Computed values

TASK predicts that a regular Si-Si bond near the interface of SiO2 on relaxed Si0.25Ge0.75(001) (1.3 Å into the Si0.25Ge0.75 from interface 2, at a site bonded to 1 Ge + 2 O + 1 Si) (remark: one site in one model; shallow levels aren't counted) has a sole stable charge state within the Si₀.₂₅Ge₀.₇₅ band gap of 0.00 e.